{"compound": "cubic magnesium yttrium oxide (MgY3O)", "space_group": "No. 221", "method": "OFR2", "density of states within about 0.4 eV of the Fermi level [states/eV per atom]": 0.663}